ScYSb2 (R-3m, rhombohedral), point defect Hf_Y, 1 of 7 replaced / DFT-PBEsol / density of states N(E) averaged over approximately E_F ± 0.4 eV 0.213 states/eV per atom